{"compound": "bare Mo(110)", "system": "diethylzinc adsorbed on a full inhibitor layer of aniline (bound by aniline → C6H6N* + ½ H2; 2.6 per nm²), less one molecule per cell,, 1.54 nm² cell", "method": "r²SCAN+rVV10", "minimum C(molecule)–Mo(surface) distance [angstrom]": 2.57, "minimum Zn(molecule)–Mo(surface) distance [angstrom]": 2.59, "vertical position of the precursor's Zn atom relative to the topmost non-hydrogen atom of the unperturbed layer, positive above [angstrom]": -0.2, "total Bader charge of the adsorbed molecule [e]": -0.52}